{"formula": "PSG with a 1:8 P:Si atomic ratio (modeled as Si32P4O74)", "case": "reaction P-O + HF → P-F + H-O of one molecule with one P-O bond, before the molecule arrives, at one 1.58 Å bond selected for its low-energy transition state, attacked P coordinated to 4 O, leaving O to 2 P at 132° to that bond", "xc": "r²SCAN+rVV10", "remark": "the glass is a bond-switching model", "Bader charge on the attacked P atom [e]": 3.76, "net atomic charge of the leaving O from Bader analysis [e]": -1.55}